Relaxed structures from a DFT study of Na on Mg's site in MgZnSe2 (P-4m2)

They can include metastable forms and reference structures, such as a clean host or a free molecule. Learned potentials proposed many of the starting structures, and made any amorphous part.

A periodic cell (Mg11NaSe24Zn12, charge -1), relaxed in r2SCAN+rVV10:
48
Lattice="-4.0806 -8.1612 -5.8158 4.0806 -8.1612 5.8158 -8.1612 4.0806 5.8158" pbc="T T T"
Zn -2.053 -10.245 -2.884
Zn -6.097 -6.081 -2.896
Zn -2.056 -6.082 -2.879
Se -2.02 -12.292 -1.513
Se -2.031 -8.159 -1.538
Se -6.133 -8.15 -1.521
Se -6.112 -4.046 -1.489
Se -2.017 -4.035 -1.502
Mg 0.007 -12.274 0.014
Mg -0.01 -8.16 -0.012
Mg -4.073 -8.143 -0.034
Na -12.237 -4.08 0.001
Mg -8.18 -4.071 -0.01
Mg -4.058 -4.063 0.007
Mg 0.011 -4.044 0.021
Se -4.055 -10.186 1.469
Se -0.024 -10.205 1.481
Se -8.173 -6.115 1.526
Se -4.084 -6.118 1.515
Se -0.033 -6.117 1.487
Se -8.171 -2.041 1.538
Se -4.065 -2.034 1.541
Se 0.012 -14.195 1.614
Se 0.004 -2.125 1.621
Zn -6.09 -10.222 2.867
Zn -2.04 -10.202 2.893
Zn 2.006 -10.184 2.879
Zn -6.127 -6.123 2.899
Zn -2.041 -6.127 2.907
Zn 2.007 -6.149 2.88
Zn -2.017 -2.068 2.939
Zn -6.117 -2.028 2.9
Se -6.025 -12.24 4.196
Se 1.955 -8.169 4.201
Se -6.13 -8.174 4.269
Se -2.071 -8.168 4.29
Se -6.121 -4.079 4.288
Se -2.062 -4.113 4.333
Se -6.124 0.017 4.279
Mg -4.105 -8.175 5.814
Mg 0.01 -8.185 5.774
Mg -4.1 -4.093 5.845
Mg 0.016 -4.103 5.811
Mg -4.087 0.01 5.811
Se 0.043 -6.156 7.31
Se -4.084 -6.145 7.338
Se -4.087 -2.03 7.326
Zn -2.001 -6.1 8.686

A periodic cell (Mg11NaSe24Zn12, charge +1), relaxed in r2SCAN+rVV10:
48
Lattice="-4.0806 -8.1612 -5.8158 4.0806 -8.1612 5.8158 -8.1612 4.0806 5.8158" pbc="T T T"
Zn -6.43 -6.192 -3.007
Se -5.996 -4.184 -1.654
Se -6.176 -8.154 -1.56
Se -2.118 -12.023 -1.511
Se -2.036 -8.162 -1.538
Se -1.991 -4.17 -1.445
Mg -4.124 -8.066 -0.064
Mg -8.021 -4.087 -0.118
Mg 0.012 -8.241 0.036
Mg -8.181 -8.124 0.006
Mg -4.098 -4.123 0.026
Na -11.621 -4.472 0.142
Mg 0.07 -4.219 0.152
Se -0.688 -14.487 0.945
Se -4.045 -10.105 1.434
Se -8.065 -2.006 1.416
Se -0.022 -10.325 1.522
Se -8.172 -6.052 1.493
Se -4.063 -2.062 1.506
Se -4.07 -6.12 1.56
Se 0.064 -6.275 1.659
Se -0.12 -2.296 1.7
Zn -6.07 -10.1 2.813
Zn -10.248 -6.07 2.807
Zn -2.101 -10.259 2.896
Zn -6.137 -6.072 2.904
Zn -6.067 -1.992 2.892
Zn -2.034 -6.139 2.953
Zn 2.083 -5.894 3.03
Zn -2.116 -2.117 3.016
Zn -9.638 -2.092 3.167
Se -5.843 -12.114 4.097
Se -1.943 -8.231 4.267
Se -6.079 -8.111 4.277
Se -6.171 -4.03 4.276
Se -6.164 0.016 4.317
Se -2.154 -4.145 4.378
Se 2.348 -7.538 4.907
Mg -8.203 -8.17 5.645
Mg -4 -8.073 5.75
Mg -0.073 -4.037 5.826
Mg 0.018 -8.133 5.893
Mg -4.192 -4.009 5.87
Se -0.271 -6.097 7.306
Se -4.126 -6.078 7.374
Se -4.109 -1.971 7.385
Zn -6.133 -6.663 8.427
Zn -2.132 -6.061 8.838

A periodic cell (Mg11NaSe24Zn12, charge +1, net moment 2 μB), relaxed in r2SCAN+rVV10:
48
Lattice="-4.0806 -8.1612 -5.8158 4.0806 -8.1612 5.8158 -8.1612 4.0806 5.8158" pbc="T T T"
Zn -2.014 -10.215 -2.865
Zn -6.148 -6.107 -2.872
Zn -2.023 -6.096 -2.865
Se -2.022 -12.285 -1.518
Se -6.137 -8.156 -1.517
Se -2.031 -8.155 -1.517
Se -6.168 -4.056 -1.504
Se -2.059 -4.038 -1.504
Mg -4.082 -8.139 -0.019
Na -12.216 -4.096 0.031
Mg -8.204 -4.074 0.049
Mg -4.103 -4.071 0.018
Se -4.044 -10.191 1.476
Se -0.018 -10.219 1.513
Se -8.169 -6.125 1.54
Se -4.085 -6.117 1.519
Se -0.017 -6.104 1.512
Se -8.175 -2.026 1.541
Se -4.084 -2.04 1.538
Se -0.002 -14.154 1.67
Se -0.005 -2.188 1.691
Zn -6.091 -10.185 2.848
Zn -2.047 -10.205 2.904
Zn -6.119 -6.11 2.903
Zn -2.05 -6.115 2.897
Zn -6.127 -2.039 2.909
Zn -2.077 -2.058 2.957
Se -6.003 -12.241 4.135
Se 1.958 -8.162 4.158
Se -6.098 -8.168 4.254
Se -2.034 -8.163 4.265
Se -6.122 -4.078 4.286
Se -2.057 -4.113 4.319
Se -6.122 0.014 4.266
Mg -8.126 -8.19 5.779
Mg -4.077 -8.179 5.801
Mg 0.015 -8.189 5.802
Mg -8.153 -4.079 5.801
Mg -4.103 -4.087 5.827
Mg 0.008 -4.093 5.805
Mg -8.15 0.024 5.783
Mg -4.097 0.02 5.811
Se -4.08 -6.144 7.316
Se 0.033 -6.144 7.309
Se -4.069 -2.026 7.311
Zn -6.12 -6.134 8.678
Zn -2.022 -6.136 8.666
Zn -6.112 -2.032 8.667

A periodic cell (Mg11NaSe24Zn12, charge +3), relaxed in r2SCAN+rVV10:
48
Lattice="-4.0806 -8.1612 -5.8158 4.0806 -8.1612 5.8158 -8.1612 4.0806 5.8158" pbc="T T T"
Zn -6.484 -6.208 -2.974
Se -6.026 -4.18 -1.693
Se -2.253 -12.099 -1.634
Se -6.163 -8.182 -1.603
Se -2.021 -8.161 -1.557
Se -1.974 -4.07 -1.398
Mg -8.05 -4.147 -0.207
Mg -4.133 -8.134 -0.065
Mg -4.125 -4.156 0.003
Mg 0.112 -4.12 0.163
Se -0.862 -14.286 0.863
Na -10.874 -3.631 1.227
Se -8.138 -6.117 1.438
Se -8.122 -2.082 1.405
Se -0.06 -10.328 1.477
Se -4.102 -10.172 1.49
Se -4.047 -6.167 1.519
Se -4.061 -2.09 1.476
Se -0.024 -1.988 1.506
Se 0.07 -6.236 1.618
Zn -10.141 -6.095 2.784
Zn -6.104 -10.262 2.903
Zn -2.105 -10.24 2.874
Zn -2.02 -6.172 2.915
Zn -6.09 -6.145 2.853
Zn -6.067 -2.093 2.852
Zn -2.037 -2.083 2.878
Zn -9.467 -1.99 3.365
Se -6.08 -8.185 4.233
Se -6.167 -4.118 4.228
Se -2.125 -4.115 4.247
Se -6.186 -12.249 4.319
Se -1.939 -8.236 4.258
Se -6.161 -0.1 4.292
Se 2.438 -7.609 4.999
Mg -8.239 -8.033 5.483
Mg -4.009 -8.133 5.742
Mg -8.116 -4.143 5.841
Mg -4.159 -4.061 5.779
Mg -0.146 -4.061 5.837
Mg -4.09 -0.054 5.784
Mg -0.005 -8.133 5.912
Se -4.141 -6.12 7.321
Se -0.357 -6.088 7.361
Se -4.081 -2.067 7.378
Zn -6.157 -6.696 8.353
Zn -6.051 -1.972 8.784
Zn -2.252 -6.159 8.896

A periodic cell (Mg11NaSe24Zn12, charge +3, net moment 2 μB), relaxed in r2SCAN+rVV10:
48
Lattice="-4.0806 -8.1612 -5.8158 4.0806 -8.1612 5.8158 -8.1612 4.0806 5.8158" pbc="T T T"
Zn -6.505 -6.219 -2.934
Se -6.08 -4.175 -1.678
Se -2.244 -12.086 -1.635
Se -6.154 -8.191 -1.591
Se -2.024 -8.149 -1.536
Se -1.999 -4.06 -1.393
Mg -8.081 -4.155 -0.155
Mg -4.137 -8.144 -0.035
Mg -4.158 -4.161 0.009
Mg 0.102 -4.14 0.145
Se -0.854 -14.24 0.9
Na -10.901 -3.639 1.219
Se -8.128 -6.13 1.439
Se -8.144 -2.077 1.41
Se -0.058 -10.307 1.492
Se -4.107 -10.187 1.506
Se -4.045 -6.164 1.52
Se -4.059 -2.084 1.462
Se 0.07 -6.227 1.622
Se 0.002 -2.05 1.578
Zn -10.097 -6.071 2.817
Zn -6.068 -2.095 2.843
Zn -6.134 -10.246 2.883
Zn -2.106 -10.234 2.882
Zn -6.086 -6.152 2.856
Zn -2.025 -6.171 2.914
Zn -2.07 -2.093 2.896
Zn -9.487 -1.981 3.372
Se -6.085 -8.192 4.238
Se -6.17 -4.116 4.218
Se -6.224 -12.282 4.263
Se -1.915 -8.231 4.259
Se -2.107 -4.121 4.257
Se -6.171 -0.104 4.282
Se 2.563 -7.56 4.981
Mg -8.235 -7.998 5.491
Mg -4.002 -8.146 5.719
Mg -8.105 -4.131 5.847
Mg -4.159 -4.058 5.757
Mg -0.133 -4.058 5.838
Mg -4.099 -0.052 5.773
Mg 0.044 -8.146 5.883
Se -4.15 -6.128 7.287
Se -0.331 -6.104 7.344
Se -4.088 -2.063 7.342
Zn -6.151 -6.706 8.346
Zn -2.257 -6.209 8.83
Zn -6.04 -1.932 8.761

A periodic cell (Mg11NaSe24Zn12, net moment 1 μB), relaxed in r2SCAN+rVV10:
48
Lattice="-4.0806 -8.1612 -5.8158 4.0806 -8.1612 5.8158 -8.1612 4.0806 5.8158" pbc="T T T"
Na -4.063 -8.198 -5.777
Zn -2.005 -10.208 -2.857
Zn -6.126 -6.118 -2.875
Zn -2.018 -6.07 -2.861
Se -2.018 -12.29 -1.519
Se -6.131 -8.165 -1.499
Se -2.022 -8.144 -1.512
Se -6.114 -4.067 -1.499
Se -2.025 -4.021 -1.497
Mg -8.175 -8.145 0.008
Mg -4.069 -8.149 -0.011
Mg -8.184 -4.067 -0.001
Mg -4.067 -4.074 0.019
Se -4.045 -10.201 1.474
Se -0.015 -10.239 1.481
Se -8.165 -6.107 1.534
Se -4.079 -6.122 1.526
Se -0.013 -6.112 1.514
Se -8.166 -2.032 1.535
Se -4.072 -2.04 1.544
Se 0.018 -14.184 1.662
Se -0.001 -2.188 1.705
Zn -6.081 -10.218 2.861
Zn -2.035 -10.225 2.888
Zn -6.12 -6.114 2.907
Zn -2.043 -6.138 2.91
Zn -6.123 -2.026 2.908
Zn -2.067 -2.074 2.975
Se -6.028 -12.237 4.192
Se 1.977 -8.169 4.194
Se -6.105 -8.175 4.257
Se -2.048 -8.187 4.277
Se -6.119 -4.074 4.289
Se -2.06 -4.131 4.338
Se -6.111 0.024 4.274
Mg -8.129 -8.221 5.79
Mg -4.085 -8.173 5.805
Mg 0.021 -8.194 5.779
Mg -8.15 -4.086 5.813
Mg -4.105 -4.094 5.843
Mg 0.018 -4.108 5.814
Mg -8.133 0.029 5.803
Se 0.045 -6.161 7.311
Se -4.077 -6.144 7.33
Se -4.069 -2.031 7.321
Zn -6.145 -6.103 8.671
Zn -2.006 -6.099 8.679
Zn -6.116 -2.058 8.686

A periodic cell (Mg11NaSe24Zn12, charge +2, net moment 1 μB), relaxed in r2SCAN+rVV10:
48
Lattice="-4.0806 -8.1612 -5.8158 4.0806 -8.1612 5.8158 -8.1612 4.0806 5.8158" pbc="T T T"
Zn -6.482 -6.205 -3.001
Se -6.01 -4.184 -1.698
Se -2.234 -12.089 -1.641
Se -6.158 -8.175 -1.599
Se -2.021 -8.16 -1.565
Se -1.975 -4.066 -1.408
Mg -8.063 -4.165 -0.249
Mg -4.13 -8.143 -0.057
Mg -4.126 -4.152 0.007
Se -0.835 -14.338 0.86
Na -10.851 -3.644 1.229
Se -8.129 -6.11 1.429
Se -8.115 -2.091 1.401
Se -0.064 -10.323 1.468
Se -4.103 -10.178 1.483
Se -4.05 -6.164 1.513
Se -4.064 -2.08 1.47
Se -0.035 -2 1.513
Se 0.061 -6.226 1.61
Zn -10.145 -6.102 2.764
Zn -6.101 -10.274 2.914
Zn -2.111 -10.243 2.875
Zn -2.029 -6.17 2.915
Zn -6.097 -6.149 2.857
Zn -6.064 -2.086 2.857
Zn -2.055 -2.085 2.893
Zn -9.468 -1.987 3.353
Se -6.086 -8.182 4.242
Se -6.156 -4.113 4.234
Se -1.95 -8.234 4.256
Se -2.11 -4.116 4.261
Se -6.154 -0.085 4.292
Se -6.192 -12.225 4.36
Se 2.381 -7.625 4.978
Mg -8.25 -8.069 5.5
Mg -4.018 -8.134 5.743
Mg -8.114 -4.136 5.836
Mg -4.149 -4.063 5.793
Mg -0.117 -4.07 5.835
Mg -4.087 -0.06 5.794
Mg -0.019 -8.113 5.913
Mg -8.047 -0.038 5.967
Se -4.13 -6.124 7.329
Se -0.361 -6.085 7.364
Se -4.087 -2.066 7.38
Zn -6.161 -6.676 8.346
Zn -6.061 -1.974 8.804
Zn -2.231 -6.111 8.923

A periodic cell (Mg11NaSe24Zn12, charge +1), relaxed in r2SCAN+rVV10:
48
Lattice="-4.0806 -8.1612 -5.8158 4.0806 -8.1612 5.8158 -8.1612 4.0806 5.8158" pbc="T T T"
Se -4.117 -9.382 -3.967
Se -4.064 -6.93 -3.997
Zn -6.174 -6.237 -2.759
Zn -2.018 -9.997 -2.727
Se -2.175 -12.218 -1.662
Se -2.144 -4.112 -1.676
Se -6.015 -4.113 -1.558
Se -6.284 -8.112 -1.23
Se -1.906 -8.114 -1.215
Mg -8.046 -4.102 -0.005
Mg -4.044 -4.062 0.036
Mg -4.099 -8.096 0.064
Mg 0.153 -8.159 0.24
Mg -8.334 -8.13 0.226
Se -0.031 -10.386 1.466
Se -4.028 -10.192 1.455
Se -0.077 -5.949 1.502
Se -8.132 -2.074 1.548
Se -4.133 -6.066 1.571
Se -8.217 -6.042 1.639
Se -4.046 -2.024 1.556
Zn -6.03 -10.257 2.843
Zn -2.056 -10.231 2.887
Zn -2.103 -6.092 2.924
Zn -6.088 -2.053 2.928
Zn -6.146 -6.089 2.969
Zn -10.092 -2.215 3.006
Zn -2.142 -1.863 3.101
Se 1.681 -8.217 3.981
Se -5.825 -12.267 4.152
Se -6.08 -8.214 4.245
Se -2.116 -8.174 4.245
Se -1.996 -4.02 4.263
Se -6.063 0.049 4.251
Se -6.113 -4.059 4.363
Mg -8.227 -7.977 5.448
Mg -8.21 -0.234 5.444
Mg -4.092 -8.197 5.835
Mg -0.071 -8.221 5.757
Mg -4.025 -4.07 5.795
Mg -0.002 -4.099 5.838
Se 0.14 -6.193 7.259
Se -3.99 -6.128 7.296
Se -4.07 -2.088 7.386
Zn -6.085 -6.165 8.549
Zn -1.896 -6.091 8.619
Zn -6.165 -2.055 8.627
Na -4.149 -4.11 10.94

A periodic cell (Mg11NaSe24Zn12, charge +1), relaxed in r2SCAN+rVV10 with forces of up to 0.12 eV/Å left:
48
Lattice="-4.0806 -8.1612 -5.8158 4.0806 -8.1612 5.8158 -8.1612 4.0806 5.8158" pbc="T T T"
Zn -6.467 -6.23 -3.019
Se -6.004 -4.195 -1.7
Se -2.194 -12.069 -1.602
Se -6.163 -8.188 -1.588
Se -2.023 -8.18 -1.573
Se -1.976 -4.079 -1.406
Mg -8.053 -4.181 -0.241
Mg -4.124 -8.135 -0.065
Mg -4.127 -4.139 0.017
Mg 0.109 -4.078 0.185
Se -0.802 -14.424 0.871
Na -10.825 -3.701 1.203
Se -8.109 -2.088 1.41
Se -0.067 -1.939 1.43
Se -0.045 -10.32 1.477
Se -4.097 -10.172 1.474
Se -4.072 -6.158 1.521
Se -8.163 -6.105 1.452
Se -4.054 -2.063 1.469
Se 0.046 -6.215 1.596
Zn -10.283 -6.168 2.716
Zn -6.105 -10.27 2.901
Zn -2.108 -10.247 2.872
Zn -6.136 -6.15 2.868
Zn -2.034 -6.16 2.916
Zn -6.048 -2.059 2.86
Zn -1.993 -2.105 2.874
Zn 2.061 -6.021 3.033
Zn -9.488 -2.007 3.356
Se -6.149 -4.098 4.242
Se -6.157 -12.204 4.342
Se -6.096 -8.179 4.263
Se -1.95 -8.234 4.256
Se -2.105 -4.117 4.275
Se -6.162 -0.068 4.303
Se 2.377 -7.625 4.902
Mg -8.262 -8.131 5.553
Mg -4.017 -8.135 5.744
Mg -8.124 -4.136 5.83
Mg -0.087 -4.078 5.822
Mg -4.138 -4.045 5.806
Mg -4.088 -0.048 5.808
Mg 0.02 -8.099 5.885
Se -4.125 -6.121 7.331
Se -0.35 -6.089 7.359
Se -4.11 -2.049 7.384
Zn -6.148 -6.657 8.378
Zn -2.213 -6.089 8.922

A periodic cell (Mg23NaSe48Zn24, charge +1), relaxed in r2SCAN+rVV10:
96
Lattice="0 8.1612 11.6317 8.1612 -12.2419 0 8.1612 12.2419 0" pbc="T T T"
Mg 8.161 -4.095 0.004
Mg 12.23 -4.052 0.037
Mg 8.154 4.031 0.005
Mg 12.175 4.142 0.005
Mg 8.235 8.076 0.073
Na 0.68 -0.303 0.244
Mg 12.273 0.089 0.156
Se 7.48 -10.299 0.975
Se 4.113 2.01 1.439
Se 8.182 -6.16 1.52
Se 8.172 -2.061 1.536
Se 4.069 -2.021 1.524
Se 8.113 1.987 1.514
Se 4.121 6.13 1.53
Se 12.24 6.157 1.545
Se 12.252 -2.026 1.573
Se 11.966 2.142 1.574
Se 8.198 6.025 1.56
Se 8.146 9.929 1.744
Zn 6.125 -6.123 2.885
Zn 10.236 -6.072 2.861
Zn 6.114 -2.04 2.892
Zn 10.191 -2.048 2.935
Zn 6.125 1.998 2.9
Zn 13.997 2.046 2.859
Zn 6.159 6.106 2.926
Zn 10.224 6.108 2.95
Zn 10.024 2.044 3.021
Zn 6.1 10.134 3.002
Zn 10.224 10.053 2.956
Zn 2.522 1.96 3.191
Se 14.284 0.039 4.238
Se 2.025 4.063 4.209
Se 14.299 4.055 4.238
Se 6.158 -4.089 4.272
Se 10.208 -4.099 4.318
Se 6.092 -0.021 4.301
Se 10.16 -0.019 4.332
Se 6.128 4.038 4.262
Se 10.185 4.09 4.348
Se 10.205 12.167 4.315
Se 6.118 8.091 4.364
Se 10.302 8.089 4.406
Mg 8.158 -4.043 5.825
Mg 8.122 -0.006 5.849
Mg 12.257 0.051 5.771
Mg 0.013 4.034 5.768
Mg 4.085 4.086 5.75
Mg 8.139 4.111 5.831
Mg 12.257 4.072 5.791
Mg 8.195 8.166 5.825
Mg 8.126 12.275 5.81
Mg 4.095 -0.061 5.884
Mg 4.082 8.157 5.85
Mg 12.359 8.16 5.874
Se 8.263 -6.143 7.299
Se 4.023 2.067 7.275
Se 8.152 2.069 7.327
Se 12.25 2.056 7.341
Se 4.179 6.074 7.286
Se 8.216 10.228 7.319
Se 4.163 10.26 7.266
Se 8.136 14.294 7.346
Se 8.155 -2.035 7.394
Se 8.241 6.138 7.356
Se 12.322 6.098 7.382
Se 12.338 10.165 7.448
Zn 14.397 5.547 8.417
Zn 10.29 -2.005 8.642
Zn 6.07 2.24 8.62
Zn 10.194 2.055 8.701
Zn 2.187 6.098 8.704
Zn 6.194 6.177 8.705
Zn 6.165 10.21 8.684
Zn 10.228 10.205 8.735
Zn 6.105 14.199 8.736
Zn 10.19 14.295 8.714
Zn 6.184 -1.78 8.848
Zn 10.24 6.098 8.768
Se 2.334 8.182 9.883
Se 10.199 0.007 10.072
Se 6.007 0.295 10.063
Se 2.055 4.081 10.102
Se 10.216 4.064 10.125
Se 6.13 4.174 10.107
Se 6.285 8.196 10.074
Se 10.351 8.154 10.11
Se 6.111 12.203 10.121
Se 10.167 12.256 10.083
Se 6.16 16.22 10.187
Se 14.605 8.865 10.783
Mg 8.084 0.108 11.461
Mg 4.221 8.113 11.528
Mg 4.092 4.1 11.63
Mg 8.29 8.119 11.624
Mg 4.053 12.279 11.614

A periodic cell (Mg23NaSe48Zn24, charge +1), relaxed in r2SCAN+rVV10:
96
Lattice="0 8.1612 11.6317 8.1612 -12.2419 0 8.1612 12.2419 0" pbc="T T T"
Mg 4.08 -4.053 0.014
Mg 8.151 -4.1 0.014
Mg 12.213 -4.039 0.039
Mg 8.288 -0.017 0.02
Mg 4.036 4.115 0.003
Mg 8.152 4.084 0.023
Mg 12.18 4.137 0.016
Mg 12.32 0.089 0.111
Mg 8.222 8.198 0.061
Se 7.463 -10.36 0.937
Na 1.469 0.206 1.224
Se 8.171 -6.173 1.524
Se 8.169 -2.055 1.539
Se 4.054 -2 1.534
Se 4.071 1.992 1.469
Se 8.09 2.028 1.528
Se 4.107 6.139 1.534
Se 8.186 6.117 1.544
Se 12.262 -2.009 1.56
Se 11.966 2.122 1.561
Se 12.239 6.16 1.551
Se 8.158 10.184 1.574
Zn 14.002 2.011 2.846
Zn 6.123 -6.132 2.901
Zn 10.225 -6.037 2.863
Zn 6.11 -2.036 2.897
Zn 10.206 -2.023 2.927
Zn 6.109 2.003 2.934
Zn 6.157 6.128 2.923
Zn 10.208 6.105 2.93
Zn 10.153 9.971 2.917
Zn 6.166 10.163 2.933
Zn 10.026 2.041 3.011
Zn 2.632 2.083 3.375
Se 14.3 4.034 4.236
Se 6.146 -4.088 4.279
Se 10.196 -4.067 4.316
Se 2.05 -0.047 4.302
Se 6.095 -0.021 4.32
Se 10.156 -0.011 4.341
Se 14.265 0.024 4.26
Se 6.099 4.067 4.278
Se 10.178 4.097 4.337
Se 2.041 4.159 4.311
Se 6.125 8.139 4.33
Se 10.264 8.088 4.405
Mg 8.146 -4.035 5.843
Mg 12.238 0.021 5.81
Mg 8.136 4.102 5.826
Mg 12.249 4.069 5.79
Mg 16.304 4.061 5.816
Mg 4.083 8.191 5.837
Mg 8.162 8.176 5.845
Mg 8.13 12.299 5.806
Mg 4.096 -0.058 5.905
Mg 8.128 -0.018 5.881
Mg 4.103 4.173 5.851
Mg 12.34 8.174 5.876
Se 8.232 -6.116 7.344
Se 4.029 2.083 7.286
Se 8.147 2.069 7.341
Se 4.11 10.234 7.339
Se 8.211 10.247 7.321
Se 8.157 -2.043 7.426
Se 12.242 2.055 7.352
Se 8.21 6.132 7.355
Se 12.289 6.105 7.381
Se 4.111 6.172 7.378
Se 8.136 14.301 7.365
Se 12.337 10.168 7.464
Zn 14.36 5.609 8.458
Zn 6.071 2.222 8.645
Zn 10.191 2.031 8.72
Zn 6.172 6.179 8.721
Zn 6.159 10.244 8.683
Zn 10.224 10.205 8.744
Zn 10.199 14.297 8.732
Zn 10.252 -2.108 8.758
Zn 10.204 6.1 8.778
Zn 2.113 6.162 8.823
Zn 6.099 14.218 8.752
Zn 6.186 -1.861 8.908
Se 10.184 -0.012 10.095
Se 6.001 0.259 10.066
Se 2.054 4.076 10.115
Se 10.2 4.059 10.128
Se 6.116 4.171 10.119
Se 2.074 8.164 10.149
Se 6.298 8.215 10.066
Se 10.339 8.156 10.123
Se 6.1 12.221 10.144
Se 10.167 12.257 10.098
Se 6.142 16.249 10.196
Se 14.688 8.74 10.766
Mg 8.065 0.074 11.476
Mg 4.23 8.092 11.457

A periodic cell (Mg23NaSe48Zn24, charge -1), relaxed in r2SCAN+rVV10:
96
Lattice="0 8.1612 11.6317 8.1612 -12.2419 0 8.1612 12.2419 0" pbc="T T T"
Mg 8.165 -8.165 0.019
Mg 4.068 -4.074 0.003
Mg 8.165 -4.071 0.003
Mg 12.261 -4.076 0.004
Mg 8.162 -0.008 0
Mg 4.07 4.066 -0.001
Mg 8.165 8.161 0.021
Na 8.166 12.23 0.007
Se 8.166 -6.098 1.53
Se 4.072 -2.041 1.535
Se 8.164 -2.037 1.536
Se 12.255 -2.041 1.534
Se 4.073 2.033 1.532
Se 8.165 2.027 1.52
Se 12.259 2.032 1.531
Se 4.086 6.114 1.522
Se 8.166 6.086 1.519
Se 12.246 6.115 1.518
Se 8.168 -10.099 1.604
Se 8.165 10.089 1.616
Zn 6.123 -6.123 2.909
Zn 10.208 -6.122 2.912
Zn 6.109 -2.044 2.903
Zn 10.218 -2.044 2.903
Zn 6.115 2.033 2.89
Zn 10.215 2.033 2.888
Zn 2.017 2.07 2.925
Zn 14.317 2.07 2.921
Zn 6.131 6.114 2.905
Zn 10.204 6.114 2.903
Zn 6.149 10.172 2.931
Zn 10.18 10.17 2.931
Se 6.125 -4.081 4.292
Se 10.202 -4.08 4.293
Se 2.041 0.003 4.289
Se 6.126 0.001 4.285
Se 10.203 0.001 4.284
Se 14.289 0.004 4.287
Se 2.065 4.105 4.326
Se 6.138 4.065 4.28
Se 10.192 4.065 4.279
Se 14.266 4.104 4.322
Se 6.108 8.125 4.32
Se 10.22 8.124 4.321
Mg 8.163 -4.085 5.824
Mg 4.073 0.01 5.799
Mg 8.164 -0.006 5.814
Mg 12.256 0.013 5.796
Mg 0.002 4.086 5.822
Mg 4.111 4.07 5.818
Mg 8.165 4.075 5.817
Mg 12.219 4.069 5.814
Mg 4.074 8.149 5.83
Mg 8.163 8.147 5.82
Mg 12.254 8.145 5.83
Mg 8.164 12.238 5.809
Se 8.165 -6.126 7.341
Se 8.164 -2.036 7.331
Se 4.094 2.034 7.348
Se 8.167 2.038 7.345
Se 12.242 2.035 7.346
Se 4.113 6.098 7.329
Se 12.22 6.095 7.328
Se 4.105 10.22 7.305
Se 8.163 10.195 7.338
Se 12.223 10.216 7.306
Se 8.166 14.275 7.344
Se 8.165 6.108 7.351
Zn 6.098 -2.069 8.703
Zn 10.229 -2.065 8.703
Zn 6.13 2.026 8.74
Zn 10.206 2.03 8.736
Zn 2.069 6.144 8.71
Zn 6.125 6.12 8.734
Zn 10.206 6.12 8.731
Zn 14.263 6.139 8.713
Zn 6.118 10.193 8.715
Zn 10.208 10.193 8.714
Zn 6.125 14.286 8.732
Zn 10.209 14.288 8.73
Se 2.142 8.162 10.019
Se 14.187 8.159 10.021
Se 6.131 -0.015 10.1
Se 10.199 -0.01 10.099
Se 2.038 4.083 10.1
Se 6.122 4.076 10.116
Se 10.21 4.077 10.115
Se 14.293 4.08 10.103
Se 6.137 8.16 10.108
Se 10.188 8.16 10.108
Se 6.118 12.233 10.104
Se 10.211 12.234 10.103
Mg 4.069 8.158 11.614
Mg 12.255 8.156 11.612
Mg 8.164 12.222 11.621
Mg 12.257 12.225 11.63

A periodic cell (Mg11NaSe24Zn12, charge +1), relaxed in HSE06 with forces of up to 0.21 eV/Å left:
48
Lattice="-4.0806 -8.1612 -5.8158 4.0806 -8.1612 5.8158 -8.1612 4.0806 5.8158" pbc="T T T"
Zn -6.456 -6.231 -3.027
Se -5.992 -4.196 -1.697
Se -2.185 -12.088 -1.573
Se -6.166 -8.188 -1.583
Se -2.023 -8.181 -1.571
Se -1.981 -4.068 -1.394
Mg -8.047 -4.178 -0.246
Mg -4.123 -8.129 -0.068
Mg -4.128 -4.138 0.026
Mg 0.11 -4.075 0.182
Se -0.809 -14.442 0.835
Na -10.826 -3.707 1.191
Se -8.174 -6.096 1.447
Se -8.113 -2.094 1.403
Se -0.069 -1.934 1.415
Se -0.05 -10.317 1.473
Se -4.101 -10.164 1.462
Se -4.074 -6.161 1.523
Se -4.051 -2.056 1.462
Se 0.049 -6.217 1.584
Zn -10.291 -6.181 2.728
Zn -6.108 -10.268 2.901
Zn -2.113 -10.248 2.873
Zn -2.031 -6.158 2.917
Zn -6.144 -6.149 2.869
Zn -6.048 -2.06 2.858
Zn -1.992 -2.105 2.873
Zn 2.061 -6.032 3.035
Zn -9.492 -2.001 3.357
Se -6.153 -4.096 4.246
Se -6.157 -12.2 4.349
Se -6.095 -8.179 4.267
Se -1.959 -8.231 4.268
Se -2.113 -4.116 4.286
Se -6.161 -0.069 4.308
Se 2.39 -7.629 4.922
Mg -8.252 -8.138 5.569
Mg -4.024 -8.135 5.75
Mg -8.126 -4.138 5.828
Mg -0.095 -4.077 5.827
Mg -4.145 -4.039 5.808
Mg -4.09 -0.041 5.81
Mg 0.024 -8.094 5.881
Se -4.107 -6.114 7.321
Se -0.341 -6.092 7.348
Se -4.113 -2.044 7.379
Zn -6.14 -6.661 8.365
Zn -2.203 -6.088 8.923
